## Hf2Au3Cu, thin film exposing the (110) face, ca. 7 Å thick, outermost gold exchanged for mercury
WC results
work function: 3.92 eV

## YbIn3 (Pm-3m), (111) surface, 10.5 Å film
MVS results
work function: 3.89 eV

## Ta5W4 (I4/mmm, tetragonal), (110) surface plane, 20.5 Å thick film
HISS results
work function: 5.14 eV

## Sc3Ga (P63/mmc, hexagonal), (0001) surface plane, 9.8 Å thick film
vdW-DF results
work function: 3.09 eV

## Pd6Ge2Sb (P-62m, hexagonal), (10-10) surface plane, 6.2 Å thick film
optB88-vdW results
work function: 4.48 eV

## Sc2SiSe (R-3m), (11-20) surface, 7.6 Å film
LDA results
work function: 4.22 eV

## WMo2ReS8 (Cm, monoclinic), isolated sheet, layer number N = 1
r2SCAN+D3(BJ) results
work function: 4.18 eV

## PdCuIn4 (I422, tetragonal), (100) surface plane, 6.6 Å thick film
r²SCAN results
work function: 4.20 eV

## YbPdBi (F-43m, cubic), (110) surface plane, 7.0 Å thick film
HSE06 results
work function: 3.80 eV

## Hf5TiRh4 (P4/mmm, tetragonal), (101) surface plane, 9.6 Å thick film
r2SCAN+SOC results
work function: 4.10 eV

## CaPtGa2, (010) film, about 10 Å thick, with Eu for the outermost Ca
PBEsol+SOC results
work function: 2.75 eV

## MgScRhPd (F-43m, cubic), (110) surface plane, 11.2 Å thick film
r²SCAN results
work function: 4.04 eV

## RuIr3 (P63/mmc, hexagonal), (10-11) surface plane, 9.6 Å thick film
LDA results
work function: 5.22 eV

## Sc6Te3SeS2 (C2/m), (010) surface, 11.6 Å film
HSE12s results
work function: 3.02 eV

## delta-Al3Ni2, (11-20) surface plane, 6.0 Å thick film
PBEsol results
work function: 4.74 eV

## Ta2W2Mo (R-3m), (10-11) surface, 11.3 Å film
HSE06 results
work function: 3.76 eV

## Al2B3As3Sb2 (Imm2, orthorhombic), (010) surface plane, 7.5 Å thick film
HLE17 results
remark: doubtful: the cells may differ in a second way, such as a distortion that only some of them made, so their differences needn't come from the stated change
work function: 5.28 eV

## Pt5In, (010) film, about 12 Å thick, with Cu for the outermost Pt
HISS results
remark: doubtful
work function: 3.84 eV

## Ta2NbAsP2 (Amm2, orthorhombic), (010) surface plane, 5.0 Å thick film
HSE06 results
work function: 4.41 eV

## Sr3MgIn (Cmcm, orthorhombic), (001) surface plane, 11.5 Å thick film
r²SCAN results
work function: 2.83 eV

## Pt3AgCu8, thin film exposing the (001) face, roughly 13 Å in thickness, a {111} face of the cubic parent, outermost copper substituted with cobalt
PBEsol results
remark: doubtful: the cells may differ in a second way, such as a distortion that only some of them made, so their differences needn't come from the stated change
work function: 5.17 eV

## Ti4W (P21/m, monoclinic), (001) surface plane, 6.9 Å thick film
r²SCAN results
work function: 3.28 eV

## RuNi2Cu2 (R-3m, rhombohedral), (10-11) surface plane, 8.8 Å thick film
vdW-DF3-opt1 results
work function: 4.97 eV

## HfZrCN (I-4m2), (100) surface, 6.9 Å film
HSE06 results
work function: 2.75 eV